Calculated properties

2H-WTe₂ (P6₃/mmc), uniaxial strain ∥ [0001]: +1.6%, transverse dimensions constant
functional: r2SCAN+rVV10
remark: without LO-TO splitting
maximum zone-center phonon frequency (no LO-TO splitting): 246 1/cm

In2SMoO8 (Cmmm)
functional: DFT-PBEsol
v_t (polycrystal): 3.630 km s⁻¹
Debye temperature (elastic): 540.2 K